Compound	Symmetry	Case	Method	Result	lab value
AlVO3	R3c	transition: Curie	HSE06 fit to orders	mean-field Curie temperature from HSE06 energy mapping 65 K; HSE06 Weiss constant from a fit to ordered spin states 65 K; magnon bandwidth from HSE06 energy mapping 38 meV; spin-wave stiffness constant from a fit to HSE06 energies of magnetic configurations 29 meV Å²	-
Co5O4(AsO4)	F-43m	transition: Curie	HSE06 fit to orders	mean-field Curie temperature from HSE06 energy mapping 526 K; HSE06 Weiss constant from a fit to ordered spin states -430 K; magnon bandwidth from HSE06 energy mapping 129 meV; spin-wave stiffness constant from a fit to HSE06 energies of magnetic configurations 257 meV Å²	-
TaV3O8	C2	transition: Curie	HSE06 fit to orders	mean-field Curie temperature from HSE06 energy mapping 111 K; HSE06 Weiss constant from a fit to ordered spin states 100 K; magnon bandwidth from HSE06 energy mapping 70 meV; spin-wave stiffness constant from a fit to HSE06 energies of magnetic configurations 80 meV Å²	-
BiMnO3	C2/c	transition: Curie	HSE06 fit to orders	mean-field Curie temperature from HSE06 energy mapping 303 K; HSE06 Weiss constant from a fit to ordered spin states 276 K; magnon bandwidth from HSE06 energy mapping 91 meV; spin-wave stiffness constant from a fit to HSE06 energies of magnetic configurations 74 meV Å²	BiMnO3 (phase not stated): Curie-Weiss temperature = 126 K
Y2Mo2O7	I4_1/a	transition: Curie	HSE06 fit to orders	mean-field Curie temperature from HSE06 energy mapping 120 K; HSE06 Weiss constant from a fit to ordered spin states 120 K; magnon bandwidth from HSE06 energy mapping 51 meV; spin-wave stiffness constant from a fit to HSE06 energies of magnetic configurations 40 meV Å²	Y2Mo2O7 (pyrochlore, Fd-3m): Curie-Weiss temperature = -200 K (magnetic susceptibility)
Cu2ZnO4	Fd-3m	transition: Curie	HSE06 fit to orders	mean-field Curie temperature from HSE06 energy mapping 364 K; HSE06 Weiss constant from a fit to ordered spin states 364 K; magnon bandwidth from HSE06 energy mapping 158 meV; spin-wave stiffness constant from a fit to HSE06 energies of magnetic configurations 44 meV Å²	-
Mg6Ni3Fe2O12	C2	transition: Curie	HSE06 fit to orders	mean-field Curie temperature from HSE06 energy mapping 260 K; HSE06 Weiss constant from a fit to ordered spin states -7 K	-